Computed values

ZnSiO3 (Pnc2), Ga substituting for Zn, 1 in 8
functional: DFT-PBEsol
calculated widest gap near the Fermi level: 2.306 eV
calculated gap between filled and empty levels: 0.000 eV

trigonal Al₂BP₂As (P3m1)
functional: DFT (LDA)
calculated widest gap near the Fermi level: 0.610 eV
calculated gap between filled and empty levels: 0.610 eV

triclinic Sr₂V₂O₇ (P1̄)
functional: hybrid DFT (HSE06)
calculated widest gap near the Fermi level: 4.636 eV
calculated gap between filled and empty levels: 4.636 eV

triclinic SnGe₇SeTe₇ (P1), V_Ge⁰ (site 4 of 7), periodic cell with 32 atoms
functional: hybrid DFT (HSE06)
calculated widest gap near the Fermi level: 0.388 eV
calculated gap between filled and empty levels: 0.000 eV